Calculated properties

Calculations on wurtzite GaN with Er on 50% of the cation sites (stress-free, one quasi-random Ga24Er24N48 cell, single domain) with DFT-LDA (remark: not checked against measurements) yield an e33 of 2.50 C/m², an e31 of -0.52 C/m², an e15 of -0.15 C/m² and an effective thin-film piezoelectric coefficient e31,f of -2.37 C/m². Calculations on Ce-alloyed polar Pca2₁ HfO2 with Ce on 6.25% of cation sites ((111)-oriented film, ε = +1% (biaxial), one Hf30Ce2O64 special quasirandom structure, monodomain, x1 along the long cell axis, x3 along P referenced to fluorite) with r²SCAN (remark: not checked against measurements) yield an e33 of -1.31 C/m², an e31 of -2.24 C/m², an e32 of -1.54 C/m², an e15 of -0.36 C/m² and an e24 of 0.61 C/m². With HSE, we obtain for wurtzite GaN containing 50 at.% scandium relative to total cations (zero external stress, random alloy modelled by one Ga24Sc24N48 SQS, no domain walls) (remark: not checked against measurements) an e33 of 2.50 C/m², an e31 of -0.57 C/m², an e15 of -0.17 C/m² and an effective thin-film piezoelectric coefficient e31,f of -2.58 C/m². Calculations on polar orthorhombic (Pca21) ZrO2 with Cr on 6.25% of the cation sites and compensating vacancies on 1.56% of the O sites (stress-free, one quasi-random Zr30Cr2O63 cell, single domain, axis 1 the long one and 3 along the polarization as counted from fluorite) with r2SCAN+rVV10 (remark: not checked against measurements) yield an e33 of -1.70 C/m², an e31 of -1.29 C/m², an e32 of -1.60 C/m², an e15 of -0.18 C/m² and an e24 of 0.64 C/m². Calculations on wurtzite GaN with Li on 4.17% of the cation sites and P on 4.17% of the cation sites (stress-free, one quasi-random Ga44Li2P2N48 cell, single domain) with GGA-PBEsol (remark: not checked against measurements) yield an e33 of 0.73 C/m², an e31 of -0.42 C/m², an e15 of -0.28 C/m² and an effective thin-film piezoelectric coefficient e31,f of -0.60 C/m². With r2SCAN+rVV10, we obtain for wurtzite AlN with In on 16.7% of the cation sites, with the dopants confined to every second basal plane (stress-free, Al40In8N48 cell, single domain) (remark: not checked against measurements) an e33 of 1.32 C/m², an e31 of -0.58 C/m², an e15 of -0.37 C/m² and an effective thin-film piezoelectric coefficient e31,f of -0.96 C/m². With r2SCAN+rVV10, we obtain for wurtzite AlN with 16.7% Zn and 16.7% Ti on the cation sublattice ((0001)-oriented film at +3% biaxial strain, single Al32Zn8Ti8N48 special quasirandom structure, monodomain) (remark: not checked against measurements) an e33 of 2.60 C/m², an e31 of -0.33 C/m², an e15 of -0.07 C/m² and an effective thin-film piezoelectric coefficient e31,f of -1.78 C/m². With GGA-PBEsol, we obtain for wurtzite ZnO containing 4.17 at.% strontium relative to total cations (zero external stress, random alloy modelled by one Zn46Sr2O48 SQS, no domain walls) (remark: not checked against measurements) an e33 of 1.27 C/m², an e31 of -0.62 C/m², an e15 of -0.49 C/m² and an effective thin-film piezoelectric coefficient e31,f of -1.30 C/m². Calculations on wurtzite AlN with In on 33.3% of the cation sites (stress-free, one quasi-random Al32In16N48 cell, single domain) with DFT-LDA (remark: not checked against measurements) yield an e33 of 1.35 C/m², an e31 of -0.63 C/m², an e15 of -0.42 C/m² and an effective thin-film piezoelectric coefficient e31,f of -1.07 C/m². With r2SCAN+rVV10, we obtain for wurtzite GaN with 16.7% Mg and 16.7% Si on the cation sublattice (zero external stress, random alloy modelled by one Ga32Mg8Si8N48 SQS, no domain walls) (remark: not checked against measurements) an e33 of 0.92 C/m², an e31 of -0.45 C/m², an e15 of -0.31 C/m² and an effective thin-film piezoelectric coefficient e31,f of -0.70 C/m². With r2SCAN+rVV10, we obtain for wurtzite ZnO doped with Al (8.33% of cation sites), charge-compensated by cation vacancies (4.17% of cation sites) (zero external stress, random alloy modelled by one Zn42Al4O48 SQS, no domain walls) (remark: not checked against measurements) an e33 of 1.33 C/m², an e31 of -0.63 C/m², an e15 of -0.50 C/m² and an effective thin-film piezoelectric coefficient e31,f of -1.31 C/m². With r2SCAN+rVV10, we obtain for polar orthorhombic (Pca21) ZrO2 with Y on 6.25% of the cation sites and Nb on 6.25% of the cation sites (stress-free, one quasi-random Zr28Y2Nb2O64 cell, single domain, axis 1 the long one and 3 along the polarization as counted from fluorite) (remark: not checked against measurements) an e33 of -1.75 C/m², an e31 of -1.87 C/m², an e32 of -1.97 C/m², an e15 of -0.27 C/m² and an e24 of 0.79 C/m². With r2SCAN+rVV10, we obtain for Ti-alloyed polar Pca2₁ ZrO2 with Ti on 6.25% of cation sites ((111)-oriented film, ε = +1% (biaxial), one Zr30Ti2O64 special quasirandom structure, monodomain, x1 along the long cell axis, x3 along P referenced to fluorite) (remark: not checked against measurements) an e33 of -2.07 C/m², an e31 of -3.10 C/m², an e32 of -2.55 C/m², an e15 of -0.51 C/m² and an e24 of 0.66 C/m². Calculations on wurtzite Al0.75Sc0.25N containing 16.7 at.% gallium relative to total cations ((0001)-oriented film at +1% biaxial strain, single Al28Sc12Ga8N48 special quasirandom structure, monodomain) with r2SCAN+rVV10 (remark: not checked against measurements) yield an e33 of 2.31 C/m², an e31 of -0.64 C/m², an e15 of -0.21 C/m² and an effective thin-film piezoelectric coefficient e31,f of -1.85 C/m². With GGA-PBEsol, we obtain for polar orthorhombic Hf0.5Zr0.5O2 whose cation sites are 12.5% Y and 6.25% Ti, with 3.12% of the O sites vacant to compensate (at zero stress, single quasirandom Hf13Zr13Y4Ti2O62 supercell without domain walls, tensor axes: 1 long axis, 3 along P (P = 0 in fluorite)) (remark: not checked against measurements; the polar phase is strongly distorted) an e33 of -0.62 C/m², an e31 of -0.49 C/m², an e32 of -0.61 C/m², an e15 of 0.02 C/m² and an e24 of 0.79 C/m². With DFT-LDA, we obtain for wurtzite AlN containing 41.7 at.% scandium relative to total cations ((0001)-oriented film at -3% biaxial strain, single Al28Sc20N48 special quasirandom structure, monodomain) (remark: not checked against measurements) an e33 of 1.99 C/m², an e31 of -0.81 C/m², an e15 of -0.42 C/m² and an effective thin-film piezoelectric coefficient e31,f of -2.11 C/m².